We ran DFT (PBEsol) on CaPd2As2 (I4/mmm) and found that its min. optical phonon freq. at Γ (imag. as negative) is 43.32 cm-1. We ran LAK on Sr2RuSnO6 (P4/mmm) and found that its magnetic moment is 0.20 μ_B/atom. When a two-dimensional (2D) nanosheet of HfSn3Se6S2 (in-plane ε_xx = ε_yy = -1.5%) is calculated with DFT (PBEsol), the calculated band gap is 0.22 eV. We ran MACE-MPA-0 (machine-learned potential) on Y2In3N5 (R-3m) and found that its isotropic shear modulus μ (Hill approximation) is 75.36 GPa, its Hill-averaged Young's modulus is 191.9 GPa, its C11 is 272.9 GPa, its C12 is 98.21 GPa, its C13 is 71.95 GPa and its C33 is 245.6 GPa.